First-principles data

crystal	case	method	remark	C_Q(¹⁷O) [MHz]
amorphous InGaZnO4 (cooled at 3 K/ps)	O atom (bonded to 2 In and 1 Ga at 1.97 to 2.10 Å), defect-free, quenched sample 3	HSE06 on r2SCAN geometries	such values missed their lab check; a learned potential made the glass	4.67